Computed values

water attack on SiH$_{3}$-H with Si–H bond rupture in aqueous media, pure water, 3 explicit water molecules added, direct reaction, no adduct formed
functional: ωB97M-V/C-PCM//B3LYP-D4
remark: this method missed its lab check; the change with temperature is unreliable
log10 k (Eyring, per bond, k in s⁻¹, 80 °C, pure water): -8.7
log10 k (Eyring, per bond, k in s⁻¹, 160 °C, pure water): -6.1

aqueous oxidation of the Si-Si bond of Si(SiH3)(NH2)(OH)-SiH3 (a cluster model of silicon with nitrogen) by peracetic acid, stepwise oxidative pathway, 1 M etchant, 3 added explicit waters
functional: r²SCAN-D4/SMD//B3LYP-D4
remark: this method missed its lab check; the change with temperature is unreliable
log10 of the reaction rate per bond in 1/s from the Eyring equation at 80 °C with 1 M etchant: 6.3